First-principles data

Calculations on Bi on the La site in A-type La2O3 with r²SCAN yield a distance from the Bi atom to its nearest neighbour, O (charge 0) of 2.22 Å, a displacement of the Bi atom from the lattice site (charge 0) of 0.11 Å, a distance from the Bi atom to its nearest neighbour, O (charge -2) of 2.36 Å, a displacement of the Bi atom from the lattice site (charge -2) of 0.16 Å, a distance from the Bi atom to its nearest neighbour, O (charge -3) of 2.26 Å and a displacement of the Bi atom from the lattice site (charge -3) of 0.56 Å.
With HSE06, we obtain for Bi on the Cu site in cuprite Cu2O a distance from the Bi atom to its nearest neighbour, O (charge -1) of 2.34 Å and a displacement of the Bi atom from the lattice site (charge -1) of 0.45 Å.